Simulation summary

Within r2SCAN, AuAg₂Pt₃ in P-3m1, no. 164 is found to have a V/N of 16 Å^3/atom.
Pt₂Sc in C2/m, no. 12 was studied in r2SCAN, where its V/N equals 16 Å^3/atom.
Within r2SCAN, Al₄CrLa in Pmma, no. 51 is found to have a V/N of 19 Å^3/atom.
Rb3La2UTe6 in C2/m was studied in r2SCAN+rVV10, where its V/N equals 40 Å^3/atom.
Within r2SCAN, Mo4Ga20Te in I4/m is found to have a V/N of 18 Å^3/atom.
Within r2SCAN, Ca3LaRh2 in C2/m is found to have a V/N of 27 Å^3/atom.
HfIn₂Br₅Cl in I4mm, no. 107 was studied in r2SCAN+rVV10, where its V/N equals 31 Å^3/atom.
Within r2SCAN+rVV10, CuCeKTe₃ in Cmcm, no. 63 is found to have a V/N of 32 Å^3/atom.
Tl2AgSnTe4 in C2 was studied in r2SCAN+rVV10, where its V/N equals 33 Å^3/atom.
InMn₂CsCl₆ in C2/c, no. 15 was studied in r2SCAN+U+rVV10, where its V/N equals 30 Å^3/atom.
Within r2SCAN, RuCo₃S₈ in R-3, no. 148 is found to have a V/N of 14 Å^3/atom.
Within r2SCAN, Ni₉VZr₂ in P4/mmm, no. 123 is found to have a V/N of 12 Å^3/atom.